Computed values

Calculations on SbTh (Pm-3m, No. 221) with r2SCAN yield a shear modulus of 39 GPa and a Young's modulus of 102 GPa. Calculations on CaIr2Ti2 (I4/mmm, No. 139) with r2SCAN yield a shear modulus of 33 GPa and a Young's modulus of 93 GPa. With r²SCAN+U, we obtain for Ba4FeNbO8 (Cmmm, No. 65) a shear modulus of 53 GPa and a Young's modulus of 136 GPa. With r2SCAN, we obtain for BiLa3O6 (P2_1/m, No. 11) a shear modulus of 39 GPa and a Young's modulus of 106 GPa. With r2SCAN, we obtain for Eu2Pd3AuGa4 (P-4m2) a shear modulus of 18.6 GPa and a Young's modulus of 52 GPa. With r2SCAN, we obtain for Hf6NO (R-3, No. 148) a shear modulus of 89 GPa and a Young's modulus of 225 GPa. With r²SCAN+rVV10, we obtain for BiIO2Ra (Cmcm, No. 63) a shear modulus of 18 GPa and a Young's modulus of 47 GPa. Calculations on GeTaY (P4/nmm, No. 129) with r2SCAN yield a shear modulus of 62 GPa and a Young's modulus of 158 GPa. Calculations on vacancy-ordered double perovskite Cl6Cs2W (Fm-3m, No. 225) with r2SCAN yield a shear modulus of 5 GPa and a Young's modulus of 13 GPa. Calculations on Cu2MnSn (Fm-3m, No. 225) with r2SCAN yield a shear modulus of 31 GPa and a Young's modulus of 84 GPa. Calculations on B4BaO7 (Pnma, No. 62) with r2SCAN yield a shear modulus of 127 GPa and a Young's modulus of 307 GPa. With r²SCAN+U, we obtain for monoclinic Gd2MoO6 a shear modulus of 55 GPa and a Young's modulus of 143 GPa.